According to HSE06 on r²SCAN geometries, a Ga atom (neighbours O at 1.82, 1.85 and 1.89 Å; nearest metal Zn at 3.16 Å; 1.84 Å from the defect) with the most spin in its sphere at an O vacancy (charge +1; the missing O was bonded to 2 In, 1 Ga and 1 Zn; nearest metals Ga at 1.8 Å, Zn at 2.3 Å, In at 2.4 Å, In at 3.1 Å and Ga at 3.7 Å) in a-InGaZnO4 (low density, 5.24 g/cc) (remark: a learned potential made the glass; this form is never the stable one in HSE06) has a site-projected s spin magnetisation (PAW sphere) of 0.106 electrons, a n_p↑ − n_p↓ within the atomic PAW sphere of 0.098 electrons and a d-orbital spin population in the atom's PAW sphere of 0.008 electrons.